Simulation summary

Within r2SCAN+rVV10 and r2SCAN, Zn4TeSe3 (space group #160) (remark: signs depend on the cell's orientation) is found to have a piezoelectric charge constant (d15) of 0.0 pC/N, a piezoelectric charge constant (d22) of -0.1 pC/N, a piezoelectric charge constant (d31) of 0.1 pC/N and a piezoelectric charge constant (d33) of 0.3 pC/N.